Computed values

r²SCAN run on BaCaRuGaO6 (F-43m, #216) (remark: not the ground state) finished: computed band gap Eg = 0.79 eV
LC-ωPBE run on Bi2AsSe2 (C2/m, #12), at 8 GPa (remark: doubtful) finished: computed band gap Eg = 3.62 eV
HSE12s run on W2TiMoS8 (P3m1, #156) (remark: doubtful: so small a gap may close between the k-points) finished: computed band gap Eg = 0.07 eV
GGA-PBEsol run on copper(II) aluminate spinel, -1% uniaxial strain along [001] finished: computed band gap Eg = 0.00 eV